Within r2SCAN meta-GGA, Mn2SbNbO7 [Ima2] is found to have a magnetic moment of 0.00 μ_B/atom.

Within r2SCAN meta-GGA, Ge3Si8C [Cm] (under uniaxial strain of -3% in the [100] direction) is found to have a lattice constant a of 8.619 Å, a cell parameter along the b axis of 3.780 Å, a unit-cell parameter c of 15.02 Å, a ρ of 3.218 g/cm³, a mean NN distance of 2.215 Å and a smallest first-neighbour distance of carbon of 1.939 Å.